Computed values

1. wurtzite-phase Al0.67Sc0.33N(0001) layer between two platinum (111) contacts held at the same potential, 8 cation planes thick, ordered alloy with zigzag chains of the rarer cation, fcc Pt strained to fit the film, abrupt single-domain model, with 2/3 N added for each outermost cation at its top interface, polarized away from the top interface: PBEsol on r2SCAN+rVV10 geometries (remark: the same calculation in HSE06 missed its lab check; an electrode reconstructed) Schottky barrier for electrons Φ_Bn (P away from the contact) 1.97 eV, electron Schottky barrier height with polarization pointing toward the interface 1.80 eV, p-type SBH (polarization away from the interface) 0.81 eV, φ_Bp at the interface where P points from the film into the electrode 0.98 eV